[PET-OMat-S (machine-learned potential)] Ti5CN4 [C2/m], neutral Ti vacancy (next to 6 N), 30-atom cell, from the pure elements: formation energy = 3.49 eV
[DFT-PBEsol] CoNiSi4 [#74], neutral Co_Ni (site 1 of 2), 24-atom cell, from the pure elements (remark: doubtful: it includes the strain energy of another functional's geometry): formation energy = -0.26 eV
[DFT-PBEsol] HfWTi2O8 [#35], neutral V_Ti (site 2 of 2), 24-atom cell, from the pure elements: formation energy = 3.65 eV
[DFT (LDA)] NiFe [#166], neutral Ni_Fe, 32-atom cell, Ni-rich (remark: doubtful: it includes the strain energy of another functional's geometry): formation energy = -0.03 eV
[DFT-PBE] ScAl3C3 [#194], neutral V_Al (3-fold site), 42-atom cell, from the pure elements (remark: doubtful: it includes the strain energy of another functional's geometry): formation energy = 5.47 eV
[rev-vdW-DF2] ordered MoS0.5SeTe0.5 [#156], neutral Mo_Se (site 1 of 2), 24-atom cell, from the pure elements: formation energy = 4.56 eV
[SevenNet-l3i5 (machine-learned potential)] Zr2W2C3 [#160], neutral C_i, 28-atom cell, from the pure elements: formation energy = -0.26 eV
[DFT-PBEsol] zinc-blende GaP [#216], neutral Ga_i, 32-atom cell, Ga-rich: formation energy = 3.70 eV